DFT results

Calculations on Au$_{2}$Cu$_{2}$InSb (Imm2, No. 44) with GGA-PBEsol yield an average volume per atom of 18 Å³/atom. Calculations on a (001)-oriented PPdSc surface (Pnma, No. 62) (11.2 Å thick film) with HSE (remark: doubtful: it includes the strain energy of another functional's geometry) yield a specific surface energy of 1.9 J m⁻². With HISS, we obtain for a P$_{\mathrm{As}}$ center (8-fold site) in Ag$_{4}$As$_{3}$SbSr$_{2}$ (C222, No. 21) (substituted fraction x = 1/9) a near-Fermi-level density of states (DOS, window half-width ≈ 0.4 eV) of 0.186 states/eV per atom. With vdW-DF2, we obtain for In2Ga3As3Sb2 (Cm) (remark: doubtful: it includes the strain energy of another functional's geometry) a ΔE$_{f}$ of -0.1 eV per atom. With r2SCAN+SOC, we obtain for a Va$_{\mathrm{V}}^{0}$ center (site 2 of 2) in GeN$_{2}$SiV$_{4}$ (P$\bar{6}$m2, No. 187) (32-atom supercell) a near-Fermi-level density of states (DOS, window half-width ≈ 0.4 eV) of 0.679 states/eV per atom. Calculations on the (101) surface of Sc5Ir4In (P4/mmm) (9.2 Å film) with WC yield an E$_{vac}$ − E$_{F}$ of 3.6 eV. Calculations on a (100)-oriented Au$_{3}$Lu surface (Pmmn, No. 59) (9.8 Å thick film) with r2SCAN+rVV10 yield a specific surface energy of 1.4 J m⁻². Calculations on Se substituting for Cu in infinite-layer SrCuO2 (P4/mmm) (1 in 8) with GGA-PBEsol yield a near-Fermi-level density of states (DOS, window half-width ≈ 0.4 eV) of 0.258 states/eV per atom. Calculations on Y4Ga2SnGe3 (Cm) with GGA-PBEsol yield a ΔE$_{f}$ of -0.8 eV per atom. With MACE-MPA-0 (machine-learned potential), we obtain for a V$_{\mathrm{Mn}}^{0}$ center in FeInMn$_{2}$N (P4/mmm, No. 123) (30-atom supercell, elemental reference states) an E$_{f}$ of 0.7 eV. With HSE, we obtain for a (010)-oriented AsGa$_{2}$InSb$_{2}$ surface (Imm2, No. 44) (12.9 Å thick film) a ⟨d$_{NN}$⟩ of 2.555 Å, a slab thickness between the outermost nuclei of 11.48 Å and a shortest interatomic contact of 2.440 Å. With r2SCAN+SOC, we obtain for a Va$_{\mathrm{V}}^{0}$ center (site 2 of 4) in Ta$_{3}$TiV$_{8}$ (P3m1, No. 156) (36-atom supercell) a near-Fermi-level density of states (DOS, window half-width ≈ 0.4 eV) of 1.180 states/eV per atom. Calculations on a (010)-oriented GeS$_{2}$ surface (Fdd2, No. 43) (15.0 Å thick film) with optB88-vdW (remark: doubtful: it includes the strain energy of another functional's geometry) yield a specific surface energy of 0.4 J m⁻². Calculations on a V$_{\mathrm{Zr}}^{0}$ center (next to 3 C and 3 N) in C$_{2}$N$_{5}$Zr$_{7}$ (P$\bar{1}$, No. 2) (28-atom supercell, elemental reference states) with GGA-PBEsol yield an E$_{f}$ of 5.7 eV. Calculations on Nb$_{2}$O$_{3}$S$_{5}$TiV (Cm, No. 8) with AM05 yield a near-Fermi-level density of states (DOS, window half-width ≈ 0.4 eV) of 0.446 states/eV per atom, a spin polarization near the Fermi level of 62.88 % and a largest local magnetic moment (spin contribution) of 1.654 Bohr magnetons. Calculations on IrRu$_{2}$Sc$_{3}$ (P4/mmm, No. 123) with HSE (remark: doubtful: it includes the strain energy of another functional's geometry) yield a ΔE$_{f}$ of -0.9 eV per atom.